First-principles data

Ga2 S3 Te1 Tl2 (Pm) by PBEsol+D3 (remark: doubtful: it includes the strain energy of another functional's geometry) → enthalpy of formation -0.36 eV/atom
Ag1 Ba1 Mg1 (P4/nmm) by HSE06 (remark: doubtful: it includes the strain energy of another functional's geometry) → enthalpy of formation -0.19 eV/atom
MnGeN$_{2}$ (manganese germanium nitride) (P6$_{3}$/mmc) by PBEsol → enthalpy of formation -0.02 eV/atom
Hf1 Ru5 Si4 (P4/mmm) by r2SCAN+SOC (remark: doubtful: it includes the strain energy of another functional's geometry) → enthalpy of formation -0.65 eV/atom
Ti3Nb3Pd2 (R32) by PET-OMat-S (machine-learned potential) → enthalpy of formation -0.28 eV/atom
Co3 Fe5 Ti1 (Imm2) by PBEsol (remark: doubtful) → enthalpy of formation -0.09 eV/atom
Co1 Ni9 Pd2 (P4/mmm) by r2SCAN (remark: doubtful: it includes the strain energy of another functional's geometry) → enthalpy of formation 0.02 eV/atom
SrCaO2 (P-3m1), P-3m1 order with 12% unlike pairs by SCAN (remark: doubtful: it includes the strain energy of another functional's geometry) → enthalpy of formation -3.02 eV/atom
SbPbF7 (P-1) by HSE06 (remark: doubtful: it includes the strain energy of another functional's geometry) → enthalpy of formation -2.41 eV/atom
Ir3 Ni1 (R-3m) by MACE-MPA-0 (machine-learned potential) → enthalpy of formation 0.03 eV/atom
Ge1 Mg1 Zn1 (P6$_{3}$/mmc) by HSE06 → enthalpy of formation -0.05 eV/atom
Ca2 Cu2 Mg3 (C2/m) by PET-OMat-S (machine-learned potential) → enthalpy of formation -0.13 eV/atom
C$_{2}$H$_{6}$ISb (Pbca) by LDA (remark: doubtful: it includes the strain energy of another functional's geometry) → enthalpy of formation -0.20 eV/atom
Ba1 Cl1 Lu1 Te2 (P4/mmm) by r2SCAN → enthalpy of formation -1.97 eV/atom
O4 Ti1 V1 (Pmn2$_{1}$) by r2SCAN → enthalpy of formation -2.91 eV/atom
C11b HfPd$_{2}$ by LDA (remark: doubtful: it includes the strain energy of another functional's geometry) → enthalpy of formation -0.82 eV/atom
Cu3 Ir1 Sc4 (P4/mmm) by r2SCAN+rVV10 → enthalpy of formation -0.49 eV/atom
Ti3Pt3Ge2Si (Imm2) by r2SCAN → enthalpy of formation -1.01 eV/atom
As4 Ga2 Mg1 Si1 (Aem2) by HSE06 → enthalpy of formation -0.40 eV/atom
Cd1 Mn3 O4 (R-3m) by r2SCAN → enthalpy of formation -1.68 eV/atom
Ge4 Ir7 Ni1 (C2/m) by optB88-vdW (remark: doubtful: it includes the strain energy of another functional's geometry) → enthalpy of formation -0.04 eV/atom
Sr3Mg2Cu2As4 (P-3m1) by BEEF-vdW → enthalpy of formation -0.88 eV/atom
Al2 Bi2 Ca1 (P6$_{3}$/mmc) by r2SCAN → enthalpy of formation -0.33 eV/atom
Co2 Ga1 Hf1 (P4$_{2}$/mmc) by SCAN+rVV10 (remark: doubtful: it includes the strain energy of another functional's geometry) → enthalpy of formation -0.40 eV/atom